Calculated properties

At the DFT-r2SCAN level, an In atom (with a share of the trapped electrons; neighbours O at 2.18, 2.19, 2.33, 2.35 and 2.49 Å; nearest metal In at 2.94 Å; 5.32 Å from the defect) at interstitial H (charge -1; as a hydroxyl; nearest metals Zn at 2.3 Å, Ga at 2.4 Å, Zn at 2.6 Å, Ga at 2.7 Å and Zn at 2.7 Å) in a-InGaZnO₄ (remark: such values missed their lab check, which had only other elements; a learned potential made the glass; the structure isn't a minimum in HSE06; it may ionize in a larger cell; metals trap two of the electrons, and in HSE06 such forms are almost never as stable as charge +1; includes a lasting rearrangement of the glass) shows a quadrupole coupling C_Q of ¹¹⁵In of 191 MHz and a field-gradient asymmetry η of 0.73.